formula & space group & functional & formation energy [eV/atom] & experiment \\
\hline
α-Bi2Mo3O12 & - & r²SCAN+rVV10 & -1.9 & - \\
hexagonal Co2Al5 & P6_3/mmc & rev-vdW-DF2 & -0.5 & formation enthalpy = -70 kcal/mol (hexagonal) \\
LuAg2 & I4/mmm & LAK & -0.2 & - \\
monoclinic K3SmAs2S8 & C2/c & BLYP & -0.9 & - \\
cubic BaZrO3 & - & vdW-DF3-opt2 & -3.5 & formation enthalpy = -1779.5 kJ/mol (298 K) \\
rocksalt EuS & - & BEEF-vdW & -2.2 & formation enthalpy = -451.9 kJ/mol (cubic, 298 K) \\
trigonal ZrSeS & P3m1 & DFT-PBEsol & -1.5 & - \\
tetragonal BaMn2Sb2 & I4/mmm & vdW-DF3-opt2 & -0.4 & - \\